Computed values

When cubic sodium tetrathiotantalate (Na$_3$TaS$_4$) (space group P-43m, cubic) is calculated with SevenNet-l3i5 (machine-learned potential), the formation energy is -1.11 eV per atom. We ran PET-OMat-S (machine-learned potential) on NaAu5 (space group P6/mmm) and found that its formation energy is -0.23 eV per atom. When CuInO2 (space group P4mm) is calculated with PBE+D4 (remark: doubtful: it includes the strain energy of another functional's geometry), the formation energy is -0.72 eV per atom. When monoclinic Al1 Ga1 In2 O6 (space group Cm, monoclinic) is calculated with LDA, the formation energy is -2.16 eV per atom.